According to GGA-PBEsol, CaSrPCl [P4/mmm, no. 123] has a compression modulus of 44 GPa.
According to PBE+D3(BJ), Hf2N2ClBr [R3m, no. 160] has a compression modulus of 56 GPa.
According to PET-OMAD-S (machine-learned potential), Al4RuMo [Cmmm, no. 65] has a compression modulus of 149 GPa.
According to PET-OMAD-S (machine-learned potential), Ti3Ta3Al2C4 [P3m1] has a compression modulus of 174 GPa.
According to GGA-PBEsol, MgCaLi4Si2 [R3m, no. 160] has a compression modulus of 27 GPa.
At the PET-OMat-S (machine-learned potential) level, ordered InP0.5As0.5 [Pmn21, no. 31] shows a compression modulus of 53 GPa.
According to PET-OMat-S (machine-learned potential), Sn2ZnMg3Ge2N8 [P1, no. 1] has a compression modulus of 132 GPa.
At the Stillinger-Weber (force field) level, Cd4Se2STe [Amm2] shows a compression modulus of 52 GPa.